Simulation summary

Task: estimate the TPSS result for a sheet of ZrNBr (-2% biaxial strain in its plane).
Answer: electron affinity 4.43 eV

Q: What does PBE+D4 give for a sheet of InTe?
A: The electron affinity is 3.83 eV.

Task: estimate the HSE06 result for a 2D form of WMoS4 (in-plane strain: +1%, biaxial).
Answer: electron affinity 4.00 eV

Task: estimate the PBEsol result for a sheet of Sb2Te3.
Answer: electron affinity 4.26 eV